First-principles data

* fct iron platinum, at a pressure of 6 GPa: PBEsol+DMFT largest lasting magnetic moment of any d shell in the paramagnetic regime 2.593 Bohr magnetons, largest unscreened (instantaneous) d-shell local moment 2.821 Bohr magnetons
* Hf<sub>2</sub>TiSnC<sub>4</sub> [No. 156]: PBEsol+DMFT largest lasting magnetic moment of any d shell in the paramagnetic regime 0.000 Bohr magnetons, largest unscreened (instantaneous) d-shell local moment 1.469 Bohr magnetons
* TaVSiC<sub>3</sub> [No. 156]: PBEsol+DMFT largest lasting magnetic moment of any d shell in the paramagnetic regime 0.187 Bohr magnetons, largest unscreened (instantaneous) d-shell local moment 1.671 Bohr magnetons, quasiparticle mass renormalization 1.139
* CaAgRhH<sub>6</sub> [No. 216], under uniaxial strain of -1.5% in the [001] direction: PBEsol+DMFT largest lasting magnetic moment of any d shell in the paramagnetic regime 0.000 Bohr magnetons, largest unscreened (instantaneous) d-shell local moment 1.063 Bohr magnetons
* Ta2BeNb3 [R-3m]: PBEsol+DMFT largest lasting magnetic moment of any d shell in the paramagnetic regime 0.114 Bohr magnetons, largest unscreened (instantaneous) d-shell local moment 1.734 Bohr magnetons, quasiparticle mass renormalization 1.058
* TaVS5 [P-1]: PBEsol+DMFT largest lasting magnetic moment of any d shell in the paramagnetic regime 0.793 Bohr magnetons, largest unscreened (instantaneous) d-shell local moment 1.958 Bohr magnetons, quasiparticle mass renormalization 1.648
* VIrGe [No. 216]: PBEsol+DMFT largest lasting magnetic moment of any d shell in the paramagnetic regime 0.000 Bohr magnetons, largest unscreened (instantaneous) d-shell local moment 1.803 Bohr magnetons
* FeCo<sub>2</sub>AlC [No. 123], biaxially strained by +2% in the (100) plane: PBEsol+DMFT largest lasting magnetic moment of any d shell in the paramagnetic regime 0.738 Bohr magnetons, largest unscreened (instantaneous) d-shell local moment 1.871 Bohr magnetons, quasiparticle mass renormalization 2.007
* HfCr2N [P4/nmm]: PBEsol+DMFT largest lasting magnetic moment of any d shell in the paramagnetic regime 0.321 Bohr magnetons, largest unscreened (instantaneous) d-shell local moment 2.048 Bohr magnetons, quasiparticle mass renormalization 1.426
* Ta8ZrNb [P-1]: PBEsol+DMFT largest lasting magnetic moment of any d shell in the paramagnetic regime 0.149 Bohr magnetons, largest unscreened (instantaneous) d-shell local moment 1.740 Bohr magnetons, quasiparticle mass renormalization 1.012
* stannite Cu2MnSnS4 [I-42m], +1.5% biaxial strain in the (110) plane: PBEsol+DMFT largest lasting magnetic moment of any d shell in the paramagnetic regime 4.481 Bohr magnetons, largest unscreened (instantaneous) d-shell local moment 4.527 Bohr magnetons
* CaFe2As2 [P-3m1]: PBEsol+DMFT (remark: not the ground state) largest lasting magnetic moment of any d shell in the paramagnetic regime 2.259 Bohr magnetons, largest unscreened (instantaneous) d-shell local moment 2.591 Bohr magnetons
* CsCl-type CoFe: PBEsol+DMFT largest lasting magnetic moment of any d shell in the paramagnetic regime 2.414 Bohr magnetons, largest unscreened (instantaneous) d-shell local moment 2.680 Bohr magnetons
* B2 cobalt monoaluminide: PBEsol+DMFT largest lasting magnetic moment of any d shell in the paramagnetic regime 0.142 Bohr magnetons, largest unscreened (instantaneous) d-shell local moment 1.313 Bohr magnetons, quasiparticle mass renormalization 1.379
* Cr<sub>3</sub>Si (trichromium silicide) [No. 225]: PBEsol+DMFT largest lasting magnetic moment of any d shell in the paramagnetic regime 0.633 Bohr magnetons, largest unscreened (instantaneous) d-shell local moment 2.116 Bohr magnetons, quasiparticle mass renormalization 1.641
* Y<sub>2</sub>Ni<sub>2</sub>Te [No. 187], biaxially strained by +2% in the (0001) plane: PBEsol+DMFT largest lasting magnetic moment of any d shell in the paramagnetic regime 0.110 Bohr magnetons, largest unscreened (instantaneous) d-shell local moment 1.009 Bohr magnetons, quasiparticle mass renormalization 1.239
* MnCo2AuN [#123], on the lattice of MnCo2CuN: PBEsol+DMFT largest lasting magnetic moment of any d shell in the paramagnetic regime 3.316 Bohr magnetons, largest unscreened (instantaneous) d-shell local moment 3.525 Bohr magnetons
* LaCo<sub>3</sub>Pd<sub>2</sub> [No. 65]: PBEsol+DMFT largest lasting magnetic moment of any d shell in the paramagnetic regime 1.224 Bohr magnetons, largest unscreened (instantaneous) d-shell local moment 1.727 Bohr magnetons, quasiparticle mass renormalization 3.395
* MnHgCl<sub>2</sub> [No. 12], biaxially strained by +0.8% in the (010) plane: PBEsol+DMFT largest lasting magnetic moment of any d shell in the paramagnetic regime 4.856 Bohr magnetons, largest unscreened (instantaneous) d-shell local moment 4.870 Bohr magnetons
* V<sub>4</sub>InC<sub>2</sub>Sb [No. 187]: PBEsol+DMFT largest lasting magnetic moment of any d shell in the paramagnetic regime 0.249 Bohr magnetons, largest unscreened (instantaneous) d-shell local moment 1.821 Bohr magnetons, quasiparticle mass renormalization 1.267
* NbPt<sub>2</sub> [No. 71]: PBEsol+DMFT largest lasting magnetic moment of any d shell in the paramagnetic regime 0.100 Bohr magnetons, largest unscreened (instantaneous) d-shell local moment 1.721 Bohr magnetons, quasiparticle mass renormalization 1.060
* TiZrCrRu [No. 99]: PBEsol+DMFT largest lasting magnetic moment of any d shell in the paramagnetic regime 1.647 Bohr magnetons, largest unscreened (instantaneous) d-shell local moment 2.574 Bohr magnetons, quasiparticle mass renormalization 2.275
* Mn<sub>2</sub>RhB<sub>2</sub> [No. 65]: PBEsol+DMFT largest lasting magnetic moment of any d shell in the paramagnetic regime 2.373 Bohr magnetons, largest unscreened (instantaneous) d-shell local moment 2.886 Bohr magnetons
* TiWAu [No. 164]: PBEsol+DMFT largest lasting magnetic moment of any d shell in the paramagnetic regime 0.235 Bohr magnetons, largest unscreened (instantaneous) d-shell local moment 1.628 Bohr magnetons, quasiparticle mass renormalization 1.156